[WC] Mg2SnGe2O8 (space group C2/m): volume = 11.3 Å³/atom
[r2SCAN+D3(BJ)-ATM+SOC] ZrNb5N6 (space group R32), neutral N vacancy (VN), relative to the pure elements, supercell of 48 atoms (remark: doubtful: it includes the strain energy of another functional's geometry): defect formation energy = 3.26 eV
[hybrid DFT (HSE06)] ZrRuCoGa(110) surface (space group F-43m), film 4.3 angstroms in thickness: density of states within about 0.2 eV of the Fermi level = 0.437 states/eV per atom
[hybrid DFT (HSE06)] BiGaO3 (space group Pnma): theoretical band gap = 4.09 eV
[DFT (PBEsol)] La2Pd5Ge2 (space group P4/mmm), neutral Pd vacancy (VPd) (12-fold site), relative to the pure elements, supercell of 36 atoms: defect formation energy = 1.12 eV
[DFT (r2SCAN)] HfNi11P (space group C2/m), neutral Ni vacancy (VNi) (next to 8 Ni and 2 P), supercell size: 26 atoms: density of states within about 0.4 eV of the Fermi level = 1.308 states/eV per atom
[r2SCAN+rVV10] HfFe4Al (space group F-43m), vanadium substitutional on Hf, 1 out of 4 (remark: doubtful): substitution energy = 0.52 eV
[hybrid DFT (HSE06)] W7Ag(010) surface (space group Cmmm), film 11.1 angstroms in thickness: density of states within about 0.2 eV of the Fermi level = 0.593 states/eV per atom
[DFT (r2SCAN)] CaZn2Bi2 (space group P-3m1): lattice constant a = 4.564 Å, lattice constant c = 7.592 Å, density = 7.138 g/cm³, mean distance to the nearest neighbour = 2.878 Å, shortest distance between two atoms = 2.781 Å
[MACE-MPA-0 (machine-learned potential)] sodium nickel dioxide (NaNiO2) (space group P2_1/c), (010) face, film 7.5 angstroms in thickness: surface energy = 1.23 J/m2
[optPBE-vdW] Pb4Sn2Mg2Te3S5 (space group P1) (remark: doubtful: it includes the strain energy of another functional's geometry): energy of mixing from Pb2SnMgTe4 and Pb2SnMgS4 in the C2/m structure = 51.96 meV/atom
[DFT (PBEsol)] Na3Li2RuO4 (space group C2) (remark: doubtful: the cell and its end members may not have kept one structure): energy of mixing from Li5RuO4 and Na5RuO4 in the C2/m structure = 60.34 meV/atom